Simulation summary

Formula; Space group; Case; Theory; Remark; Result
Ta; Im-3m; randomly placed interstitial N atoms, 6.0 per 100 lattice sites; r2SCAN on PBEsol geometries; -; density of states at the Fermi level 0.98 states/(eV atom)
gas-phase reaction W(CO)5(NMe3) → W(CO)5 + NMe3; -; -; r2SCAN-D4//PBE0-D3(BJ); this method missed its lab check; DH_298 (bond dissociation enthalpy) 145.5 kJ/mol
unmodified gold (111); -; ordered monolayer of the carboxylic acid C13H26O2 (R-COOH → RCOO* + ½ H2, R = dodecyl); optB88-vdW on rev-vdW-DF2 geometries; "not checked against measurements; without the herringbone reconstruction; a small difference, which magnifies errors"; "ΔE per added molecule (3.92 → 4.58 molecules/nm², ΔE < 0 favorable) -1.5 eV; ΔE per added molecule (4.58 → 5.49 molecules/nm², ΔE < 0 favorable) -1.6 eV"
amorphous Ga-Zn-O with Ga:Zn = 5:1; -; "Ga atom (neighbours O at 1.81, 1.84, 1.86 and 1.87 Å; nearest metal Ga at 3.05 Å; 2.39 Å from the defect) at interstitial H (charge 0; as H on metal; nearest metals Ga at 2.0 Å, Ga at 2.4 Å, Ga at 2.9 Å, Ga at 3.0 Å and Ga at 3.0 Å)"; DFT (r2SCAN); "a learned potential made the glass; this method's Ga and In couplings were 30 to 70% too small in two measured radicals; the isotropic part lacks core polarization; this form is never the stable one in HSE06"; "isotropic component of the ⁶⁹Ga hyperfine coupling tensor -38.1 MHz; ⁶⁹Ga hyperfine tensor eigenvalue closest to zero -36.7 MHz; intermediate-magnitude principal value of the ⁶⁹Ga hyperfine tensor -38.2 MHz; largest-magnitude ⁶⁹Ga A-tensor principal component -39.4 MHz"
bixbyite indium oxide; Ia-3; N at an interstitial site (N_i), 0 charge state, S = 1/2, symmetry close to C1; r2SCAN on HSE06 geometries; -; "total indium spin population 0.03 electrons; total nitrogen spin population 0.54 electrons; total oxygen spin population 0.43 electrons"
w-aluminum nitride; -; Ga_i migration, path: the lowest for long-range travel within one plane, charge +1; DFT (r2SCAN); "a rival form or path lies close; not checked against measurements"; "migration volume ΔVm = ∂Em/∂P 1.7 Å^3; dE_m/dε for in-plane biaxial strain, (001) plane (ε > 0 in tension) 15 meV/%; minimum strain derivative of the migration barrier over orientations, uniaxial stress along [100] (tensile strain positive) -7 meV/%; (∂Em/∂ε)_max over orientations, uniaxial stress along [100], tension positive 29 meV/%"
a 5-layer stack of BN in Ab Ca Ac Ca Ac stacking; -; sites lettered from the bottom, anions in capitals; optB86b-vdW; not checked against measurements; "atom-averaged electrostatic potential of layer 2 minus that of layer 1 (counting from the bottom) -114.5 mV; atom-averaged electrostatic potential of layer 3 minus that of layer 2 (counting from the bottom) -1.0 mV; atom-averaged electrostatic potential of layer 4 minus that of layer 3 (counting from the bottom) -1.1 mV; atom-averaged electrostatic potential of layer 5 minus that of layer 4 (counting from the bottom) -23.9 mV"
single Cu atom adsorbed on monolayer 1T-HfS2; -; -; r2SCAN+rVV10; may depend on the cell and k-mesh; "dTS(ad–S), shortest, lowest-barrier hop 2.13 angstrom; vertical distance above the clean surface's outermost atom at the saddle of the minimum-barrier hop 0.94 angstrom; Bader charge at the transition state for the most favourable hop 0.51 e; abs(μ_spin) on the adatom (Hirshfeld, easiest-hop saddle) 0.00 Bohr magnetons"
oxygen vacancy in amorphous In–Ga–O (In:Ga = 1:5); -; averaged over samples; DD-PBE0 + transition-state theory with r2SCAN prefactors; "a learned potential made the glass; not checked against measurements"; Ea of defect diffusion in charge state +2, 100–400 °C 1.56 eV
bare Mo(110) slab; -; "reaction toluidine → C7H8N* + H* (by N-H scission; toluidine = p-toluidine), slab cell with a surface area of 1.12 nm²"; RPBE//r2SCAN+rVV10; not checked against measurements; reaction energy with the products still adsorbed and the surface annealed, referenced to the separated reactants -1.41 eV
reaction PtF6(g) + 5/2 SiH4(g) → PtSi(s) + 3/2 SiF4(g) + 5 H2(g); -; -; optB88-vdW//rev-vdW-DF2; this method missed its lab check, putting depositions too far uphill; "reaction energy without zero-point or thermal corrections -17.66 eV; ΔG at 200 °C with each gas at 1 bar -19.18 eV; ΔG at 300 °C with each gas at 1 bar -19.47 eV; ΔG at 400 °C with each gas at 1 bar -19.77 eV"
BaNb7O9; P4/mmm; r2SCAN structure; r2SCAN with spin–orbit coupling + Boltzmann transport with a constant mean free path; "the same calculation in r2SCAN missed its lab check; so anisotropic that a polycrystal's value can lie far from the mean"; "apparent Hall density at T = 295 K based on the magnitude of the average RH 6.40 ×10²² cm⁻³; 295 K Hall mobility per nm of MFP 0.356 cm²/Vs"